Computed values

| compound | space group | functional | result |
|---|---|---|---|
| HgCd7Te8 | F-43m | the study of doping limits (r2SCAN+rVV10, against HSE06's band edges) | n-type Fermi-level limit below EC -0.106 eV; E_pin(p-type) − E_VBM -0.08 eV |
| Cd3ZnSe4 | P-43m | the study of doping limits (r2SCAN, against HSE06's band edges) | n-type Fermi-level limit below EC -0.81 eV; E_pin(p-type) − E_VBM -0.15 eV |
| barium magnesium oxide BaMg2O3 | P-3m1, trigonal | the study of doping limits (r2SCAN, against HSE06's band edges) | n-type Fermi-level limit below EC 0.70 eV; E_pin(p-type) − E_VBM 0.54 eV |
| strontium arsenide Sr3As4 | Fdd2, orthorhombic | the study of doping limits (r2SCAN+rVV10, against HSE06's band edges) | n-type Fermi-level limit below EC -0.528 eV; E_pin(p-type) − E_VBM -0.37 eV |
| rock-salt BaTe | - | the study of doping limits (r2SCAN, against HSE06's band edges) | n-type Fermi-level limit below EC -1.38 eV; E_pin(p-type) − E_VBM -0.33 eV; minimum of the electron and hole doping limits -1.38 eV |
| Sr3Ga2N4 | Pnna | the study of doping limits (r2SCAN, against HSE06's band edges) | n-type Fermi-level limit below EC -0.01 eV; E_pin(p-type) − E_VBM 1.00 eV |
| magnesium beryllium telluride MgBeTe2 | I-42d, tetragonal | the study of doping limits (r2SCAN, against HSE06's band edges) | n-type Fermi-level limit below EC 0.62 eV; E_pin(p-type) − E_VBM -0.29 eV; larger of the n-type and p-type doping limits 0.62 eV |
| SrAgSF | P4/nmm, tetragonal | the study of doping limits (r2SCAN+rVV10, against HSE06's band edges) | n-type Fermi-level limit below EC 1.52 eV; E_pin(p-type) − E_VBM -0.37 eV; larger of the n-type and p-type doping limits 1.52 eV |
| cesium dysprosium cadmium telluride CsDyCdTe3 | Cmcm, orthorhombic | the study of doping limits (r2SCAN+rVV10, against HSE06's band edges) | n-type Fermi-level limit below EC 0.391 eV; E_pin(p-type) − E_VBM -0.22 eV |
| strontium gold oxide SrAu2O4 | I41/a, tetragonal | the study of doping limits (r2SCAN, against HSE06's band edges) | n-type Fermi-level limit below EC -0.16 eV; E_pin(p-type) − E_VBM -0.88 eV |
| PbBi2S4 | Pnma | the study of doping limits (r2SCAN+rVV10, against HSE06's band edges) | n-type Fermi-level limit below EC 0.25 eV; E_pin(p-type) − E_VBM 0.60 eV |
| PbTi2O6 | C2/m | the study of doping limits (r2SCAN, against HSE06's band edges) | n-type Fermi-level limit below EC -0.50 eV; E_pin(p-type) − E_VBM 1.31 eV |
| SbAsTeSe2 | R3m | the study of doping limits (r2SCAN+rVV10, against HSE06's band edges) | n-type Fermi-level limit below EC 0.29 eV; E_pin(p-type) − E_VBM -0.23 eV |
| aluminum telluride Al2Te5 | C2/m, monoclinic | the study of doping limits (r2SCAN+rVV10, against HSE06's band edges) | n-type Fermi-level limit below EC 0.354 eV; E_pin(p-type) − E_VBM -0.24 eV |
| ordered Cd0.25Zn0.75S | P-43m, cubic | the study of doping limits (r2SCAN+rVV10, against HSE06's band edges) | n-type Fermi-level limit below EC 0.02 eV; E_pin(p-type) − E_VBM -0.21 eV |
| Ag2InGaSe4 | I-4 | the study of doping limits (r2SCAN+rVV10, against HSE06's band edges) | n-type Fermi-level limit below EC 0.11 eV; E_pin(p-type) − E_VBM -0.01 eV |
| InGa2Sb3 | Cc | the study of doping limits (r2SCAN+rVV10, against HSE06's band edges) | n-type Fermi-level limit below EC -0.34 eV; E_pin(p-type) − E_VBM -0.83 eV |
| ordered PbTe0.5Se0.5 | R-3m, rhombohedral | the study of doping limits (r2SCAN+rVV10, against HSE06's band edges) | n-type Fermi-level limit below EC -0.088 eV; E_pin(p-type) − E_VBM -0.27 eV |
| mercury beryllium sulfide HgBeS2 | I-42d, tetragonal | the study of doping limits (r2SCAN, against HSE06's band edges) | n-type Fermi-level limit below EC 0.496 eV; E_pin(p-type) − E_VBM 0.06 eV |
| rock-salt YN | Fm-3m | the study of doping limits (r2SCAN, against HSE06's band edges) | n-type Fermi-level limit below EC -2.44 eV; E_pin(p-type) − E_VBM 0.07 eV |
| Al2GeTe | I-42d | the study of doping limits (r2SCAN, against HSE06's band edges) | n-type Fermi-level limit below EC 0.28 eV; E_pin(p-type) − E_VBM 0.21 eV; minimum of the electron and hole doping limits 0.21 eV |
| copper tungsten oxide Cu2WO4 | P-1, triclinic | the study of doping limits (r2SCAN, against HSE06's band edges) | n-type Fermi-level limit below EC 1.071 eV; E_pin(p-type) − E_VBM 0.06 eV |
| PbTi9O20 | C2/m | the study of doping limits (r2SCAN, against HSE06's band edges) | n-type Fermi-level limit below EC 1.27 eV |
| ordered HgGe0.5Si0.5As2 | I-4, tetragonal | the study of doping limits (r2SCAN+rVV10, against HSE06's band edges) | n-type Fermi-level limit below EC -0.49 eV; E_pin(p-type) − E_VBM -0.21 eV |